DFT results

[r2SCAN] Zn/O-terminated diamond(111) contact: specific interface energy γi = -2.66 J m-2
[r2SCAN] Lu/GaSb(100) contact: specific interface energy γi = -1.62 J m-2
[r2SCAN] Yb3Si5/Ge(110) contact: specific interface energy γi = 0.35 J m-2
[r2SCAN] ZrNi/Si(111) contact: specific interface energy γi = -0.60 J m-2
[r2SCAN] VAu2/O-terminated diamond(111) contact: specific interface energy γi = -5.19 J m-2
[r2SCAN] PtSb/4H-SiC(000-1) contact: specific interface energy γi = 0.91 J m-2
[r2SCAN] TaGe2 on GaAs(110): specific interface energy γi = 1.10 J m-2
[r2SCAN] Ru2B3 on In2AsP(001): specific interface energy γi = 1.22 J m-2